Calculated properties

HSE12 gives a (11-20)-oriented ordered Cd0.75Hg0.25S0.5Se0.5 surface in R3m (8.4 Å film) (remark: doubtful: it includes the strain energy of another functional's geometry) a surface formation energy of 0.30 J/m².